We ran r²SCAN on USi3 in Pm-3m and found that its crystal density is 8.20 g cm⁻³, its decomposition energy ΔE_d (compound minus competing phases) is 13 meV/atom and its DOS(E_F) is 0.46 per eV per atom. Experimentally, USi3 (Pm-3m) has a density of 8.15 g/cm³ (cubic, theoretical density).
When BaGe2O5 in Cmce (temperature: 300, mass of: Ba, mass: 87.6) is calculated with Boltzmann equation in r2SCAN, with Ba's mass set to 87.6, the orientation-averaged phonon thermal conductivity at 300 K from the Boltzmann transport equation using r²SCAN and a modified mass for one element is 5.20 W m⁻¹ K⁻¹, the largest eigenvalue of κ_lat (r2SCAN, phonon BTE, T = 300 K, one element's mass altered) is 7.11 W m⁻¹ K⁻¹, the lowest directional κ_L at 300 K (r2SCAN, phonon BTE, mass of one element altered) is 2.68 W m⁻¹ K⁻¹, the lattice thermal conductivity anisotropy κ_max/κ_min at 300 K with one element's mass changed (BTE, r2SCAN) is 2.65, the isotopically pure average lattice thermal conductivity at 300 K (r2SCAN, BTE, one element's mass changed) is 5.24 W m⁻¹ K⁻¹ and the mean relative phonon linewidth at 300 K (BTE, r2SCAN, one element's mass changed) is 1.72 %.
We ran r2SCAN+U on FeTiTaO6 in P4_2nm and found that its largest site-resolved magnetic moment is 4.02 μ_B, its net magnetization is 0.00 T and its ferromagnetic stabilization energy relative to the lowest competing magnetic order is -7 meV per magnetic atom.
We ran r2SCAN+rVV10 on Tm5Sb2 in Cmcm (remark: 4f levels left out) and found that its calculated electronic band gap is 0.00 eV.
When CuMnVO4 in Cmcm is calculated with r²SCAN, the largest site-resolved magnetic moment is 4.09 μ_B, the net magnetization is 0.00 T and the ferromagnetic stabilization energy relative to the lowest competing magnetic order is -16 meV per magnetic atom.
When Mg2IrAl in P6_3/mmc is calculated with r2SCAN, from the optical spectrum, the plasma frequency of the Drude term is 5.17 eV.
We ran r²SCAN on La3BiO6 in C2/m and found that its crystal density is 7.32 g cm⁻³, its decomposition energy ΔE_d (compound minus competing phases) is 27 meV/atom and its cohesive energy is 6.20 eV/atom.
When a (001) slab of TlSeS in C2 is calculated with r2SCAN+rVV10, the ionization potential (IP) is 4.50 eV.